Computed values

Calculations on orthorhombic Sn₂S₃Se [Imm2] with DFT (PBEsol) yield a volume of 24 Å³ per atom.
Calculations on monoclinic PtHfS₄ [P2/m] with PBE+D3(BJ) yield a volume of 20 Å³ per atom.
Calculations on BiSc2N3 [Immm] with SevenNet-l3i5 (machine-learned potential) yield a volume of 13 Å³ per atom.
With PET-OMat-S (machine-learned potential), we obtain for trigonal ZnCdS₂ [P3m1] a volume of 23 Å³ per atom.
Calculations on rhombohedral CaSiGe [R3m] with r2SCAN meta-GGA yield a volume of 23 Å³ per atom.
Calculations on L12 AlCu3 [Pm-3m] with r2SCAN meta-GGA yield a volume of 12 Å³ per atom.
Calculations on trigonal GaAl₂In₉Se₁₂ [P31m] with PBE+D3(BJ) yield a volume of 28 Å³ per atom.
With DFT-LDA, we obtain for trigonal Pd₂Rh [P-3m1] a volume of 14 Å³ per atom.